Calculated properties

With r2SCAN+rVV10, we obtain for MoCl5 adsorbed on a full inhibitor layer of trichloro(propyl)silane (bound by Si(nPr)Cl3 → SiC3H7* + 3 Cl*; 1.3 per nm²) on bare W(110) slab (1.48 nm² cell) (remark: not checked against measurements; the inhibitors move aside, over an unknown barrier) a molecular adsorption energy (negative if bound) of -3.59 eV.
With r2SCAN+rVV10, we obtain for Mo(CO)6 adsorbed on a full inhibitor layer of 1,2,4-triazole (bound by triazole + OH* → C2H2N3* + H2O; 3.4 per nm²), less one molecule per cell, on amorphous SiO2 with 4.1 OH per nm² (1.45 nm² cell) (remark: not checked against measurements; one patch of a glass that a learned potential made; the slab has a lower form) a molecular adsorption energy (negative if bound) of -0.69 eV.
With r2SCAN+rVV10, we obtain for (1-ethyl-1,4-cyclohexadiene)(ethylbenzene)ruthenium adsorbed on amorphous HfO2 surface with an OH density of 6.7 nm⁻² (1.19 nm² cell) (remark: not checked against measurements; crowded by its periodic images; one patch of a glass that a learned potential made) a molecular adsorption energy (negative if bound) of -1.39 eV.
Calculations on MoCl5 adsorbed on a full inhibitor layer of ethanol (bound by EtOH → C2H5O* + ½ H2; 6.7 per nm²) on bare TiN(100) (1.78 nm² cell) with r2SCAN+rVV10 (remark: not checked against measurements; the adsorbed precursor is ionized, so this holds only at about one per cell) yield a molecular adsorption energy (negative if bound) of -1.58 eV.
With optB88-vdW//r2SCAN+rVV10, we obtain for butylamine adsorbed on bare Ru(0001) slab (1.01 nm² cell) (remark: not checked against measurements) a molecular adsorption energy (negative if bound) of -1.65 eV.
Calculations on MoCl5 adsorbed on a full inhibitor layer of ethanol (bound by EtOH + OH* → C2H5O* + H2O; 4.7 per nm²), less one molecule per cell, on amorphous Ta2O5 surface with an OH density of 4.7 nm⁻² (1.27 nm² cell) with rev-vdW-DF2//r2SCAN+rVV10 (remark: not checked against measurements; it binds more strongly between the inhibitors; one patch of a glass that a learned potential made; the slab has a lower form) yield a molecular adsorption energy (negative if bound) of -0.95 eV.
Calculations on tricarbonyl(trimethylenemethane)ruthenium adsorbed on a full inhibitor layer of bis(dimethylamino)dimethylsilane (bound by SiMe2(NMe2)2 + H* → SiC4H12N* + C2H7N; 2.0 per nm²), less one molecule per cell, on β-Si3N4(0001) with 6.0 OH and 6.0 NH per nm² (1.50 nm² cell) with ωB97M-V//r2SCAN+rVV10 (remark: not checked against measurements; the slab has a lower form) yield a molecular adsorption energy (negative if bound) of -0.77 eV.
With rev-vdW-DF2//r2SCAN+rVV10, we obtain for butanal adsorbed on bare Mo(110) (1.12 nm² cell) (remark: this method missed its lab check on desorption) a molecular adsorption energy (negative if bound) of -2.31 eV.
With HSE06-D3(BJ)//r2SCAN+rVV10, we obtain for Ge2H6 adsorbed on Si(100)-(2×1):H with one H per dimer atom (1.18 nm² cell) (remark: not checked against measurements) a molecular adsorption energy (negative if bound) of -0.54 eV.
Calculations on bis(ethylbenzene)molybdenum adsorbed on hydroxylated monoclinic ZrO2(-111), with 4.5 bridging OH per nm² (1.33 nm² cell) with r2SCAN+rVV10 (remark: not checked against measurements) yield a molecular adsorption energy (negative if bound) of -1.19 eV.
Calculations on MoO2Cl2 adsorbed on a full inhibitor layer of chlorotrimethylsilane (bound by SiMe3Cl + H* → SiC3H9* + HCl; 2.7 per nm²), less one molecule per cell, on amorphous Al2O3 surface with an OH density of 7.2 nm⁻² (1.11 nm² cell) with optB88-vdW//r2SCAN+rVV10 (remark: not checked against measurements; one patch of a glass that a learned potential made; the slab has a lower form) yield a molecular adsorption energy (negative if bound) of -1.17 eV.
Calculations on bis(ethylcyclopentadienyl)ruthenium adsorbed on a full inhibitor layer of 1,3-dimethylimidazol-2-ylidene (bound by IMe → C5H7N2* + ½ H2; 3.4 per nm²), less one molecule per cell, on bare Cu(111) (1.48 nm² cell) with rev-vdW-DF2//r2SCAN+rVV10 (remark: not checked against measurements) yield a molecular adsorption energy (negative if bound) of -0.73 eV.